DFT results

compound; symmetry; system; method; remark; electron affinity [eV]; lab value
MgZnF4 (100); Cmmm; film thickness 13.4 Å; HSE06@PBE; -; 4.3; -
HgZnS2 (11-20); P3m1; film thickness 7.9 Å; HSE06@PBE; -; 4.1; -
In5PAs4 (11-20); R3m; film thickness 4.3 Å; DFT-PBEsol; -; 3.6; -
PbTiCl6; R3; free-standing 2D crystal, 1-layer-thick film; PBE+D3(BJ); doubtful; 5.5; -
CsCdBr3; P63/mmc; (10-10) surface, 20.5 Å film; TPSS; -; 2.6; -
InGaSeTe; C2; (100) surface, 4.2 Å film; DFT-PBE; -; 4.0; -
Bi4Sb2Te9; -; free-standing 2D crystal; DFT-PBEsol; -; 4.4; -
vacancy-ordered double perovskite potassium hexabromoplatinate(IV); -; (111) face, film thickness 12.2 Å; DFT-PBE; -; 4.9; -
Zn4S3Te (11-20); P3m1; film thickness 9.8 Å; DFT-PBEsol; -; 3.6; -
α-mercuric iodide; -; free-standing 2D crystal, 2L; DFT (LDA); -; 4.4; -
PtGeO3; Cc; (010) surface, 5.9 Å film; DFT-PBEsol; -; 5.6; -
B2PSb; P3m1; (11-20) surface, 3.5 Å film; HSE03; -; 4.2; -
Mg4CdS5 (100); I-4m2; film thickness 6.0 Å; DFT-PBEsol; -; 3.4; -
BaBrI; -; sheet; DFT-PBEsol; doubtful; 2.7; -
Ga6PAs5 (010); Cm; film thickness 12.1 Å; HSE06@PBE; -; 3.7; -
Al5PAs4 (010); Cm; film thickness 8.0 Å; PBEsol+D3; -; 4.2; -
TiSiC2; R3m; (11-20) surface, 9.5 Å film; DFT-PBEsol; -; 3.5; -
GeSi3; Fmm2; (100) surface, 9.7 Å film, hydrogen-capped; DFT-PBE; -; 3.7; -
Ga5P4As (010); Cm; film thickness 7.8 Å; HSE06@PBE; -; 3.9; -
AlCu2InO4 (11-20); P-3m1; film thickness 7.8 Å; DFT (LDA); -; 4.8; -
Bi2InSbTe6; -; free-standing 2D crystal; PBE0@PBE; doubtful; 4.2; -
InNbP2Br2; -; free-standing 2D crystal; DFT-PBE; doubtful; 5.5; -
SnPtS4; C2/m; free-standing 2D crystal, 1-layer-thick film; DFT (LDA); -; 5.2; -
HfPtS2Se2; Pm; free-standing 2D crystal, 1-layer-thick film; r2SCAN+D3(BJ); doubtful; 4.9; -
Bi2Sb2Te5Se; -; free-standing 2D crystal; DFT-PBE; doubtful; 4.6; -
ZnCdTe2 (110); I-42d; film thickness 8.9 Å; PBE0@PBE; -; 3.0; -
PbI2; P42/mnm; (001) surface, 4.7 Å film; DFT-PBE; -; 3.6; -
LaYGeI2; R3m; free-standing 2D crystal, 1-layer-thick film; DFT-PBE; doubtful; 4.3; -
SnGeTe2 (010); Cm; film thickness 8.6 Å; DFT-PBEsol; -; 4.1; -
rutile titanium dioxide (001); -; film thickness 7.4 Å; DFT-HSE06; -; 3.5; TiO2 (rutile, P42/mnm): electron affinity = 4 eV (single crystal, derived from Au barrier height, assuming effective mass 9 m0, Au Schottky barrier)
O3-sodium cobalt oxide (11-20); R-3m; film thickness 7.2 Å; DFT-HSE06; -; 2.5; -
SnGeO4 (100); Cmmm; film thickness 16.3 Å; DFT-r2SCAN; -; 7.3; -